Simulation summary

Formula, Space group, Method, Result
NH4CrF4, P42/mbc, r2SCAN+U+rVV10, principal component of the electric field gradient at the nitrogen site -0.024 ×10²¹ V/m²; electric field gradient asymmetry η at the nitrogen nucleus 0.00; N quadrupolar coupling magnitude 0.012 MHz; maximum nitrogen nuclear quadrupole resonance (NQR) frequency 0.009 MHz; principal component of the electric field gradient at the hydrogen site 2.86 ×10²¹ V/m²; electric field gradient asymmetry η at the hydrogen nucleus 0.02
AuBrF6, P21, r2SCAN+rVV10, principal component of the electric field gradient at the bromine site -159 ×10²¹ V/m²; electric field gradient asymmetry η at the bromine nucleus 0.10; Br quadrupolar coupling magnitude 1184 MHz; maximum bromine nuclear quadrupole resonance (NQR) frequency 593 MHz
Ca2WMoO6, C2/m, r2SCAN+U, principal component of the electric field gradient at the calcium site -2.02 ×10²¹ V/m²; electric field gradient asymmetry η at the calcium nucleus 0.37; Ca quadrupolar coupling magnitude 1.99 MHz; maximum calcium nuclear quadrupole resonance (NQR) frequency 0.420 MHz; principal component of the electric field gradient at the tungsten site 14.0 ×10²¹ V/m²; electric field gradient asymmetry η at the tungsten nucleus 0.30
CaV3O5, P21/m, r2SCAN+U, principal component of the electric field gradient at the calcium site 3.62 ×10²¹ V/m²; electric field gradient asymmetry η at the calcium nucleus 0.14; Ca quadrupolar coupling magnitude 3.57 MHz; maximum calcium nuclear quadrupole resonance (NQR) frequency 0.763 MHz
ZrTiTe4, C2/m, r2SCAN+rVV10, principal component of the electric field gradient at the zirconium site -4.70 ×10²¹ V/m²; electric field gradient asymmetry η at the zirconium nucleus 0.11; Zr quadrupolar coupling magnitude 20.0 MHz; maximum zirconium nuclear quadrupole resonance (NQR) frequency 5.98 MHz; principal component of the electric field gradient at the titanium site -2.43 ×10²¹ V/m²; electric field gradient asymmetry η at the titanium nucleus 0.09
Mg14NiCu, Amm2, r2SCAN meta-GGA, principal component of the electric field gradient at the copper site -1.19 ×10²¹ V/m²; electric field gradient asymmetry η at the copper nucleus 0.73; Cu quadrupolar coupling magnitude 6.31 MHz; maximum copper nuclear quadrupole resonance (NQR) frequency 3.42 MHz
AgCdBr4, P2/m, r2SCAN+rVV10, principal component of the electric field gradient at the silver site -7.87 ×10²¹ V/m²; electric field gradient asymmetry η at the silver nucleus 0.23; principal component of the electric field gradient at the cadmium site 9.15 ×10²¹ V/m²; electric field gradient asymmetry η at the cadmium nucleus 0.05
SrYAg, I4mm, r2SCAN meta-GGA, principal component of the electric field gradient at the strontium site -5.26 ×10²¹ V/m²; electric field gradient asymmetry η at the strontium nucleus 0.00; Sr quadrupolar coupling magnitude 38.8 MHz; maximum strontium nuclear quadrupole resonance (NQR) frequency 6.47 MHz; principal component of the electric field gradient at the yttrium site 3.26 ×10²¹ V/m²; electric field gradient asymmetry η at the yttrium nucleus 0.00